Computed values

Within r²SCAN, Au2BaCd5(121) surface [Immm] is found to have a workfunction of 3.47 eV.
Ga3MgTi5 [P63/mcm] was studied in r²SCAN (remark: the magnetic order is undecided), where its magnetic moment per atom equals 0.00 Bohr magnetons per atom.
Within r²SCAN, Fe3GaSi2 [P6/mmm] is found to have a computed bandgap energy of 0.00 eV.
Within r²SCAN+rVV10, La8GeSb5 [I-4] is found to have a V/N of 32.0 Å3/atom.
Sc2Ge2O7 [Fd-3m] was studied in HSE06, where its computed minimum direct band gap equals 5.71 eV.
SmCrO3 [Pnma] was studied in derived from the RPA on the spins' coupling (on r²SCAN+U's orbitals), where its EFM − E_AFM for the lowest antiparallel configuration (RPA) equals 41 meV per magnetic atom.
Within r²SCAN, N3ScY2 [P-3m1] is found to have a magnetic moment per atom of 0.00 Bohr magnetons per atom.
Within PBEsol+DMFT at 600 K with a fixed double counting, Al2MnNi [P4/mmm] is found to have a magnetic-ion PDOS normalized to the total DOS at the poorer DMFT gap edge (0 when the gap is absent or determined by a wide band) of 0.00 %.
Within r²SCAN+DMFT at 600 K with a fixed double counting, Mn3N [P6322] is found to have a magnetic-ion PDOS normalized to the total DOS at the poorer DMFT gap edge (0 when the gap is absent or determined by a wide band) of 0.00 %.
Within derived from r²SCAN and from diffusion Monte Carlo on cohesion (with LDA's fixed nodes), tetraboron carbide [Cm] is found to have a DMC cohesive energy density of 0.900 eV/Å³.
Within r²SCAN, MnOs3 [P63/mmc] is found to have a bulk modulus B of 276 GPa.
Within HSE06 with spin-orbit coupling, P2Pd3Sr [C2/m] is found to have a computed bandgap energy of 0.00 eV.